Q: What does GGA-PBE give for LaScAl₂O₆ (R32)?
A: The cell volume per atom is 10.6 Å^3/atom.

Q: What does GGA-PBEsol give for WGePbO6 (P2)?
A: The cell volume per atom is 20.7 Å^3/atom.

Q: What does PET-OMat-S (machine-learned potential) give for LiCaGa (P6̄m2)?
A: The cell volume per atom is 23.5 Å^3/atom.

Q: What does GGA-PBEsol give for HfNiSi (F4̄3m)?
A: The cell volume per atom is 15.6 Å^3/atom.

Q: What does MACE-MPA-0 (machine-learned potential) give for Li₃SbNi₂O₆ (C2/c)?
A: The K0 is 104 GPa.

Q: What does GGA-PBEsol give for La3FeAl2O9 (P4/mmm)?
A: The net magnetization is 0.16 μB/atom.

Q: What does GGA-PBE give for V₃BiSb (R3̄m)?
A: The cell volume per atom is 18.9 Å^3/atom.

Task: estimate the PET-MAD-S 1.6 (machine-learned potential) result for ordered W₀.₇₅Mo₀.₂₅O₃ (P4) ((100)-plane biaxial strain: -2.4%).
Answer: cell volume per atom 13.1 Å^3/atom